Computed values

According to RS-DDH, Sn2HfGeN4 (space group Cm, no. 8) (uniaxially strained by +1% along [010]) has a theoretical band gap of 1.9 eV. At the r2SCAN meta-GGA level, RuPt (space group Pm-3m, no. 221) shows a density of 16.68 g/cm³, a mean distance to the nearest neighbour of 2.675 Å, a lattice constant a of 3.089 Å and a mean distance from the Pt site to its 8 nearest neighbours of 2.675 Å.